First-principles data

1. BaCu3Ga5 [P4/mbm]: r²SCAN volume 18 Å3/atom
2. Zr2SiO6 [P-1]: r²SCAN crystallographic density Dx 5.01 g/cm³, formation energy with respect to competing phases 40 meV/atom, E_coh 7.17 eV atom⁻¹